ScIn2AlO6 [R3], at 600 K
functional: r²SCAN
size of cubic forces relative to harmonic forces in per cent for classical thermal motion: 20
percentage contribution of four-phonon processes to the scattering of heat-carrying phonons: 7
100 × κC/(κP + κC): 11

Sr2CaO3 [P-3m1], at 300 K
functional: r²SCAN
size of cubic forces relative to harmonic forces in per cent for classical thermal motion: 15
percentage contribution of four-phonon processes to the scattering of heat-carrying phonons: 7
100 × κC/(κP + κC): 3

Cd3BeO4 [Pmn21], at 600 K
functional: r²SCAN
size of cubic forces relative to harmonic forces in per cent for classical thermal motion: 30
percentage contribution of four-phonon processes to the scattering of heat-carrying phonons: 21
100 × κC/(κP + κC): 16

orthorhombic silicon diselenide, at 300 K
functional: r²SCAN+rVV10
size of cubic forces relative to harmonic forces in per cent for classical thermal motion: 16
percentage contribution of four-phonon processes to the scattering of heat-carrying phonons: 19
100 × κC/(κP + κC): 2

SrCu(SeO3)2 [C2/c], at 600 K
functional: r²SCAN
size of cubic forces relative to harmonic forces in per cent for classical thermal motion: 24
percentage contribution of four-phonon processes to the scattering of heat-carrying phonons: 20
100 × κC/(κP + κC): 27

Ca3Sn2O7 [Cmc21], at 600 K
functional: r²SCAN
size of cubic forces relative to harmonic forces in per cent for classical thermal motion: 22
percentage contribution of four-phonon processes to the scattering of heat-carrying phonons: 15
100 × κC/(κP + κC): 32

ZrPtGe [F-43m], at 300 K
functional: r²SCAN
size of cubic forces relative to harmonic forces in per cent for classical thermal motion: 13
percentage contribution of four-phonon processes to the scattering of heat-carrying phonons: 3
100 × κC/(κP + κC): 1

Rh2O3(II)-type gallium oxide, at 300 K
functional: r²SCAN
size of cubic forces relative to harmonic forces in per cent for classical thermal motion: 13
percentage contribution of four-phonon processes to the scattering of heat-carrying phonons: 4
100 × κC/(κP + κC): 7